{"compound": "ScFe4Ga4Al4", "space_group": "I4/mmm, No. 139", "method": "r2SCAN meta-GGA", "remark": "doubtful", "formation energy [eV/atom]": -0.32}
{"compound": "K3ReH6", "space_group": "Fm-3m, No. 225", "system": "(110) slab, 9.0 Å film", "method": "DFT (PBEsol)", "distance between the film's outermost nuclei [Å]": 6.652, "shortest distance between two atoms [Å]": 1.674}
{"compound": "NbFeIrAl", "space_group": "F-43m, No. 216", "system": "(110) slab, 6.4 Å film", "method": "HISS", "density of states within about 0.2 eV of the Fermi level [states/eV per atom]": 0.296, "spin polarisation near the Fermi level [%]": 24.79, "largest spin moment on one atom [μB]": 2.801}
{"compound": "TaMoNiAl", "space_group": "F-43m, No. 216", "system": "Re_Mo, 25% Re", "method": "HLE17", "remark": "doubtful: the average over energy may be far from the value at the Fermi level itself, and can even change the other way", "density of states within about 0.4 eV of the Fermi level [states/eV per atom]": 0.603}
{"compound": "ZrTiAg", "system": "thin (100)-oriented layer, about 9 Å thick, with Li for the outermost Ag", "method": "HSE06 hybrid DFT", "density of states within about 0.2 eV of the Fermi level [states/eV per atom]": 0.496, "spin polarisation near the Fermi level [%]": 2.13, "largest spin moment on one atom [μB]": 1.417}
{"compound": "Ga4Al3Sb7", "space_group": "R3, No. 146", "system": "neutral Al_Sb (next to 1 Al and 3 Ga), 28-atom cell", "method": "r2SCAN meta-GGA", "mean outward shift of the defect site's first shell of neighbours [Å]": -0.120, "largest shift of a host atom [Å]": 0.143}
{"compound": "RhAl3", "space_group": "P42/mnm, No. 136", "system": "Fe_Rh, 1 in 8", "method": "MS0", "remark": "doubtful: it includes the strain energy of another functional's geometry", "substitution energy [eV]": 1.62}
{"compound": "TaS2H", "space_group": "R3m, No. 160", "system": "ultrathin sheet, 2 layers", "method": "rev-vdW-DF2", "cleavage energy [J/m2]": 0.35}
{"compound": "MgSc2Zr", "space_group": "P4/mmm, No. 123", "system": "Ti_Zr, 1 in 8", "method": "r2SCAN+SOC", "remark": "doubtful: it includes the strain energy of another functional's geometry", "substitution energy [eV]": 0.32}
{"compound": "Ti3Sn", "space_group": "I4/mmm", "method": "HSE06 hybrid DFT", "calculated band gap [eV]": 0.00}
{"compound": "In3Al2PAs4", "space_group": "Imm2, No. 44", "system": "(100) slab, 6.2 Å film", "method": "DFT (PBEsol)", "electron affinity [eV]": 4.86}
{"compound": "CoCNO2H5Cl2", "space_group": "C2/c, No. 15", "system": "neutral Va_Cl, 48-atom cell", "method": "HSE06 hybrid DFT", "calculated gap between filled and empty levels [eV]": 0.937, "net spin moment of the cell [μB]": 11, "largest spin moment on one atom [μB]": 2.661}